Within transition-state theory on rev-vdW-DF2//r²SCAN+rVV10, the reaction [Cl]* + Hf(NMe2)4 → NMe2* + [Cl]Hf(NMe2)3 (Hf(NMe2)4 = tetrakis(dimethylamido)hafnium) at a full inhibitor layer of trichloro(propyl)silane (bound by Si(nPr)Cl3 → SiC3H7Cl2* + Cl*; 2.0 per nm²) on bare (111) face of copper (1.48 nm² periodic slab, gas held at 10 Pa) (remark: not checked against measurements; from a constrained structure, not a true saddle; with estimated vibrations) is found to have a log10[k(250 °C)/s⁻¹] for the adsorbed precursor state reacting of -0.8.
Within transition-state theory on ωB97M-V//r²SCAN+rVV10, the reaction O-H* + HfCl4 → O-HfCl3* + HCl at a full inhibitor layer of HCOOH (bound by HCOOH + OH* → CHO2* + H2O; 6.7 per nm²), less one molecule per cell, on a-HfO2 (6.7 OH/nm²) (1.19 nm² periodic slab, gas held at 10 Pa) (remark: not checked against measurements; from a constrained structure, not a true saddle; one patch of a glass that a learned potential made; with estimated vibrations) is found to have a log10[k(250 °C)/s⁻¹] for the adsorbed precursor state reacting of -7.9.
Within transition-state theory on rev-vdW-DF2//r²SCAN+rVV10, the reaction O-[C4H12NSi]* + MoOF4 → O-MoOF3* + [C4H12NSi]F at a full inhibitor layer of bis(dimethylamino)dimethylsilane (bound by SiMe2(NMe2)2 + H* → SiC4H12N* + C2H7N; 2.1 per nm²) on amorphous SiO2 with 4.1 OH per nm² (1.45 nm² cell, gas at 10 Pa) (remark: not checked against measurements; one patch of a glass that a learned potential made; the slab has a lower form; with estimated vibrations) is found to have a log10[k(400 °C)/s⁻¹] for the adsorbed precursor state reacting of -2.6.
Within transition-state theory on optB88-vdW//r²SCAN+rVV10, the reaction Hf(NMe2)4 → Hf(NMe2)3* + NMe2* (Hf(NMe2)4 = tetrakis(dimethylamido)hafnium) at a full inhibitor layer of acetylacetone (enol) (bound by Hacac → C5H7O2* + ½ H2; 3.3 per nm²) on bare Mo(110) (1.54 nm² cell, gas at 10 Pa) (remark: not checked against measurements; from a constrained structure, not a true saddle; the inhibitors move aside, over an unknown barrier; with estimated vibrations) is found to have a log10[k(250 °C)/s⁻¹] for the adsorbed precursor state reacting of -39.0.
Within transition-state theory on optB88-vdW//r²SCAN+rVV10, the reaction RuCpEt(CO)2 → Ru(C5H5)Et(CO)* + CO (RuCpEt(CO)2 = dicarbonyl(cyclopentadienyl)(ethyl)ruthenium) on hydroxylated m-ZrO2(-111) surface (4.5 bridging OH/nm²) (1.33 nm² periodic slab, gas held at 10 Pa) (remark: r2SCAN+rVV10 missed its lab check on sticking probabilities; with estimated vibrations) is found to have a log10[k(250 °C)/s⁻¹] for the adsorbed precursor state reacting of -3.7.
Within transition-state theory on rev-vdW-DF2//r²SCAN+rVV10, the reaction Si-H* + MoO2Cl2 → Si-(MoO2Cl2·H)* on OH/H-terminated Si(100)-(2×1) (one of each per dimer, all OH on the same side of the dimer row) (1.18 nm² periodic slab, gas held at 10 Pa) (remark: this method missed its lab check on sticking probabilities; with estimated vibrations) is found to have a log10[k(250 °C)/s⁻¹] for the adsorbed precursor state reacting of 4.5.
The reaction [C2H3O2]* + MoCp2H2 → H* + [C2H3O2]MoH(C5H5)2* (MoCp2H2 = bis(cyclopentadienyl)dihydridomolybdenum) at a full inhibitor layer of acetic acid (bound by AcOH → C2H3O2* + ½ H2; 7.4 per nm²), less one molecule per cell, on bare (110) face of tungsten (1.48 nm² periodic slab, gas held at 10 Pa) was studied in transition-state theory on rev-vdW-DF2//r²SCAN+rVV10 (remark: not checked against measurements; from a constrained structure, not a true saddle; with estimated vibrations), where its log10[k(250 °C)/s⁻¹] for the adsorbed precursor state reacting equals -62.4.
The reaction MoOF4 → MoOF3* + F* at a full inhibitor layer of acetylacetone (enol) (bound by Hacac + OH* → C5H7O2* + H2O; 3.6 per nm²), less one molecule per cell, on a-Al2O3 (7.2 OH/nm²) (1.11 nm² periodic slab, gas held at 10 Pa) was studied in transition-state theory on optB88-vdW//r²SCAN+rVV10 (remark: not checked against measurements; from a constrained structure, not a true saddle; one patch of a glass that a learned potential made; the slab has a lower form; the true top may be higher; with estimated vibrations), where its log10[k(400 °C)/s⁻¹] for the adsorbed precursor state reacting equals 11.0.
Within transition-state theory on rev-vdW-DF2//r²SCAN+rVV10, the reaction Ru(PhEt)(Et-chd) → Ru(PhEt)* + Et-chd* (Ru(PhEt)(Et-chd) = (1-ethyl-1,4-cyclohexadiene)(ethylbenzene)ruthenium) at a full inhibitor layer of butylphosphonic acid (bound by BuPO3H2 → PC4H10O3* + ½ H2; 5.6 per nm²), less one molecule per cell, on pristine TiN(100) (1.78 nm² periodic slab, gas held at 10 Pa) (remark: not checked against measurements; a surface atom is drawn up, over an unknown barrier; from a constrained structure, not a true saddle; its electronic state is in doubt; with estimated vibrations) is found to have a log10[k(250 °C)/s⁻¹] for the adsorbed precursor state reacting of -71.4.
The reaction O-[C4H12NSi]* + Hf(NMe2)4 → O-Hf(NMe2)3* + [C4H12NSi]NMe2 (Hf(NMe2)4 = tetrakis(dimethylamido)hafnium) at a full inhibitor layer of bis(dimethylamino)dimethylsilane (bound by SiMe2(NMe2)2 + H* → SiC4H12N* + C2H7N; 2.0 per nm²) on beta-Si3N4 (0001) with 6.0 OH and 6.0 NH groups per nm² (1.50 nm² periodic slab, gas held at 10 Pa) was studied in transition-state theory on rev-vdW-DF2//r²SCAN+rVV10 (remark: not checked against measurements; from a constrained structure, not a true saddle; the slab has a lower form; with estimated vibrations), where its log10[k(250 °C)/s⁻¹] for the adsorbed precursor state reacting equals -24.4.
The reaction butanal → C4H7O* + H* (as an enolate) on a-WO3 with 4.1 OH/nm² (W native oxide model) (1.46 nm² periodic slab, gas held at 10 Pa) was studied in transition-state theory on optB88-vdW//r²SCAN+rVV10 (remark: r2SCAN+rVV10 missed its lab check on sticking probabilities; a lower path may exist; one patch of a glass that a learned potential made; with estimated vibrations), where its log10[k(250 °C)/s⁻¹] for the adsorbed precursor state reacting equals -1.0.
The reaction Hf(NMe2)4 → Hf(NMe2)3* + NMe2* (Hf(NMe2)4 = tetrakis(dimethylamido)hafnium) at a full inhibitor layer of pivalic acid (bound by tBuCOOH → C5H9O2* + ½ H2; 3.8 per nm²) on bare (0001) face of ruthenium (1.57 nm² periodic slab, gas held at 10 Pa) was studied in transition-state theory on optB88-vdW//r²SCAN+rVV10 (remark: not checked against measurements; from a constrained structure, not a true saddle; with estimated vibrations), where its log10[k(250 °C)/s⁻¹] for the adsorbed precursor state reacting equals -41.1.